Simulation summary

| crystal | space group | theory | formation energy [eV/atom] |
|---|---|---|---|
| TiZrHf2S4Se4 | C2/m | HSE06+D3(BJ) | -1.62 |